DFT results

[PBEsol] ScAl5N6 (P31m), point defect V_{Al} (q = 0) (site 2 of 2), 36-atom supercell: calculated widest DOS gap near the Fermi level E_F = 2.948 eV, calculated energy gap between occupied and unoccupied states = 0.586 eV